## sapphire (alumina), vacancy-hydrogen pair (V_Al–H_i), charge 0, spin 1, about C1 symmetry, nucleus: O with 3 Al at 1.87 to 1.96 Å, 2.98 Å from the atom with the most spin
PBEsol on HSE06 geometries results
remark: the ground state is unsure
¹⁷O Fermi contact term: -11.7 MHz
¹⁷O anisotropic hfi parameter (A∥ − a)/2: -41.7 MHz
¹⁷O quadrupolar coupling constant CQ: -8.09 MHz
site spin magnetisation (Voronoi-cell integration): 0.554 electrons

## InGaZnO4 (amorphous), O atom (bonded to 1 In and 2 Ga; 3.51 Å from the defect) at an O vacancy holding two H (charge +2; as one H on metal and a hydroxyl; the missing O was bonded to 2 In and 1 Zn; nearest metals In at 2.0 Å, In at 2.3 Å, Zn at 2.7 Å, Ga at 3.4 Å and Ga at 3.6 Å)
LAK on r2SCAN geometries results
remark: such values missed their lab check; a learned potential made the glass; the structure isn't a minimum in HSE06
C_Q (e²qQ/h) of ¹⁷O: -2.91 MHz

## Si0.5Ge0.5(100)-(2×1), with one Cl on each dimer atom, etch step (*Ge)GeCl3 + Cl(g) → *Ge• + GeCl4(g) (Cl• breaking the last Ge-Ge back bond; once the site has reacted with 2 Cl2), at a site where one Ge atom starts bonded to Cl at 2.17, Cl at 2.17, Cl at 2.18, Ge at 2.57 Å, 1.22 nm² cell
rev-vdW-DF2//r2SCAN+rVV10 results
remark: r2SCAN+rVV10 missed its lab check on barriers; a lower path may exist; includes the strain of a crowded layer; one random arrangement of the alloy; semilocal DFT tends to lower or remove radicals' barriers
activation energy from the adsorbed state: 0.24 eV
reverse reaction barrier with the products still adsorbed: 3.28 eV
overall activation energy with desorption included, taken as the largest climb from any state to a later one: 0.33 eV

## GaAs (gallium arsenide), niobium incorporated on the gallium sublattice (Nb_Ga), charge state 0, 2 unpaired spins, defect concentration 1e20 cm⁻³
HSE06 (partly with r2SCAN force constants) + T-matrix and Boltzmann transport results
remark: the same calculation in r2SCAN missed its lab check; leaves out scattering by the defect's spin or reorientation; from a small supercell, whose images affect the defect strongly
phonon thermal conductivity kph at 300 K for a Casimir length of 20 nm: 6.33 W m-1 K-1
phonon thermal conductivity kph at 300 K for a Casimir length of 100 nm: 13.0 W m-1 K-1
phonon thermal conductivity kph at 300 K for a Casimir length of 1000 nm: 23.1 W m-1 K-1

## W (tungsten) (space group Im-3m), unsupported (111) film with a thickness of 1.19 nm, made, 13 monolayers, 300 K, transport along [10-1]
PBEsol + non-self-consistent spin-orbit coupling on rescaled r2SCAN geometries results
remark: not checked against measurements
Sharvin conductance per unit width with EF shifted by -0.2 eV: 6.22 G₀/nm
Sharvin conductance per unit width with EF shifted by -0.1 eV: 5.77 G₀/nm
Sharvin conductance per unit width with EF shifted by +0.1 eV: 6.28 G₀/nm
Sharvin conductance per unit width with EF shifted by +0.2 eV: 5.08 G₀/nm

## the aqueous equilibrium [WO2(OH)2(H2O)2] + C6H6O ⇌ [WO2(C6H5O)(OH)(H2O)2] + H2O, ligand, in any protonation state: phenolate
ωB97M-V/SMD//B3LYP-D4 with 12 explicit outer waters results
remark: not checked against measurements, and ωB97M-V/SMD's mean absolute error on binding constants is 1.8 log units
log Keq at 25 °C: 1.5
standard reaction free energy ΔG° at 25 °C: -8.5 kJ mol⁻¹

## amorphous SiO2 between Mo(110) electrodes with 1.8 more O per nm², O atom (bonded to 1 Si at 1.64 Å and 2 Mo at 2.15 to 2.16 Å; 1.6 Å into the amorphous SiO2 from the electrode's outer plane) in a stack
PBEsol ΔSCF on r2SCAN geometries results
remark: atoms' shifts narrowly missed their lab check; one small model of the interface; the stack has a lower, rebuilt form; the shift's zero is unsure by a few tenths of an eV
oxygen 1s binding energy minus its average over the amorphous SiO2 region 3 to 5.5 Å away from the metal: -1.14 eV
initial-state O 1s binding-energy shift, referenced to the average in the a-SiO2 at 3–5.5 Å from the metal: 0.40 eV
final-state term of ΔEB(O 1s) relative to the mean line 3–5.5 Å from the metal in a-SiO2: -1.54 eV

## trifluoroacetylacetone (enol) adsorbed on bare RuAl(110), intact molecule, surface coverage 1.00 nm^-2
r2SCAN+rVV10 results
q_ads (Bader, net): -1.22 e
work function change upon adsorption: -0.13 eV

## dissociation of adsorbed H2 into 2 adsorbed H atoms on Mo(110) at a Br precoverage of 6.2 nm⁻², 1.12 nm² surface supercell
optB88-vdW//rev-vdW-DF2 results
remark: not checked against measurements
energy of reaction with all species adsorbed separately: -0.89 eV

## an isolated pair of neutral Na and Al atoms, lowest electronic state found, spin-unrestricted
scalar-relativistic CCSD(T) results
remark: unlike r2SCAN's
N↑ − N↓ at 2.6 Å separation: 0.00

## amorphous ternary oxide containing indium and zinc in a mole ratio of 1 to 5, Zn atom (bonded to 4 O; 3.44 Å from the defect) at an O vacancy holding one H (charge +1; as H on metal; the missing O was bonded to 4 Zn; nearest metals Zn at 2.0 Å, Zn at 2.1 Å, Zn at 2.2 Å, Zn at 2.6 Å and Zn at 3.6 Å)
r2SCAN results
remark: such values missed their lab check; a learned potential made the glass; includes a lasting rearrangement of the glass
C_Q (e²qQ/h) of ⁶⁷Zn: 47.9 MHz
EFG asymmetry parameter η: 0.17

## beta-silicon nitride (space group P6_3/m), interstitial oxygen atom (O_i), total spin moment of 1 μB in the +1 charge state and 0 μB in the 0 charge state, with a metastable structure in the 0 charge state
HSE06 results
remark: such values missed their lab check
emission FWHM at 0 K for electron capture in charge state +1: 0.70 eV

## Si(110), with one H on each top Si atom, C atom (in C2H5O2; bonded to 3 H and C) of reacted acetic acid (turned into C2H5O2 (with H from the slab, on Si)), coverage 0.80 per nm²
HSE06 ΔSCF on r2SCAN+rVV10 geometries results
remark: not checked against measurements; other products may be lower
C 1s XPS chemical shift referenced to the C atom bonded to C and 3 H in the free AcOH molecule: -1.83 eV

## Mo(CO)6(ads) on Mo3Si(110) with Si termination
optB88-vdW//rev-vdW-DF2 results
remark: the same calculation in rev-vdW-DF2 missed its lab check on binding energies
ΔG_ads (harmonic approximation, 200 °C, 10 Pa): 0.73 eV
ΔG_ads (harmonic approximation, 300 °C, 10 Pa): 0.98 eV
ΔG_ads (harmonic approximation, 400 °C, 10 Pa): 1.23 eV

## In-Ga-Zn oxide (amorphous, 5:1:3 metal atomic ratio), Zn atom (bonded to 4 O; to 5 O without the defect; 2.54 Å from the defect) at an O vacancy holding one H (charge +1; as H on metal; the missing O was bonded to 2 In, 1 Ga and 1 Zn; nearest metals In at 2.0 Å, In at 2.2 Å, Zn at 2.5 Å, Ga at 2.8 Å and Zn at 3.6 Å)
r2SCAN results
remark: not checked against measurements; a learned potential made the glass; the structure isn't a minimum in HSE06; without the cell's charged background, about 0.2 eV higher per unit of positive charge; with the core hole its sign may differ
Zn 1s XPS binding energy shift (initial-state approximation) referenced to the mean of all Zn sites in the defect-free film: -0.05 eV
change in the atom's initial-state Zn 1s binding energy on introducing the defect: 0.22 eV

## Cl⁺ fragment ion production via e⁻ + AlCl3(CO) → AlCl2(CO) + Cl⁺ + 2e⁻ in the gas phase
ωB97M-V//ωB97X-D3(BJ) results
remark: not checked against measurements
thermochemical reaction threshold ΔE(0 K): 18.09 eV

## the aqueous reaction CH3C(O)OOH + SiF(GeH3)3 → CH3COOH + SiF(GeH3)2(OGeH3), undissociated molecules at 1 mol/L in pure water, no explicit solvent
DLPNO-CCSD(T)/CBS//B3LYP-D4 plus ωB97M-V/SMD solvation results
remark: checked against only a few measurements
free energy of reaction ΔGr (T = 25 °C): -455.2 kJ mol⁻¹

## Al0.83Sc0.17N:In (2.08 cat%), layered hexagonal structure with the layers fixed flat, fully relaxed Al39Sc8InN48 supercell, one special quasi-random structure
LDA results
remark: not checked against measurements
a-axis lattice parameter: 3.352 Å
c lattice parameter: 4.189 Å

## pristine (100) surface of TiN, reaction [C6H6N]* + Ru(dmbd)(CO)3 → [C6H6N]Ru(dmbd)(CO)2* + CO (Ru(dmbd)(CO)3 = tricarbonyl(2,3-dimethylbutadiene)ruthenium) at a full inhibitor layer of aniline (bound by aniline → C6H6N* + ½ H2; 4.5 per nm²), 1.78 nm² periodic slab, gas held at 10 Pa
transition-state theory on optB88-vdW//r2SCAN+rVV10 results
remark: not checked against measurements; from a constrained structure, not a true saddle; its electronic state is in doubt; with estimated vibrations
log10 of the forward rate constant from the adsorbed state (s⁻¹) at 250 °C: -35.2

## fcc Ir(111) with a flat, clean surface, primitive surface cell
r2SCAN + Boltzmann transport results
remark: this method missed its lab check
drift-momentum loss fraction 1 − p on electron scattering (specular = 0): 0.509
one surface's contribution to (ρ − ρ0)d in a thick film: 2.98 μΩ cm nm
diffuse fraction (1 − p) for the unrelaxed atomic positions, 0 for mirror-like reflection: 0.506
Δρ·d per surface, thick-film limit, p = 0: 5.86 μΩ cm nm

## [Cu(HSO4)(H2O)5]⁺ in aqueous solution, octahedral, doublet, ligand bound by 1 sulfuryl O, protonated at sulfuryl O; ligand, in any protonation state: sulfate
B3LYP-D4/C-PCM with 12 explicit outer waters results
mean bond length from Cu to the ligand's sulfuryl O: 2.032 Å
average Cu–OH₂ bond length: 2.177 Å
number of H-bonds donated by the solute to the outer waters: 9
no. of H-bonds accepted from outer H₂O: 4

## CH3CCH on Ru(10-15)
rev-vdW-DF2 results
remark: this method missed its lab check on binding energies
ΔG_ads (harmonic approximation, 200 °C, 10 Pa): -2.02 eV
ΔG_ads (harmonic approximation, 300 °C, 10 Pa): -1.76 eV
ΔG_ads (harmonic approximation, 400 °C, 10 Pa): -1.50 eV

## AsH3 adsorbed on a bare MgO(100) slab, intact molecule, surface coverage 0.71 nm^-2
rev-vdW-DF2//r2SCAN+rVV10 results
remark: not checked against measurements
adsorption energy, defined as E(adsorbate/surface) − E(surface) − E(free adsorbate): -0.24 eV

## gas-phase reaction P(SH)3 → P(SH)2 + SH
ωB97M-V//PBE0-D3(BJ) results
remark: not checked against measurements
BDE_298: 258.5 kJ mol⁻¹
ΔGr at 298 K and 1 bar: 211 kJ mol⁻¹
ΔGr at 500 K and 1 bar: 178 kJ mol⁻¹
ΔGr at 700 K and 1 bar: 146 kJ mol⁻¹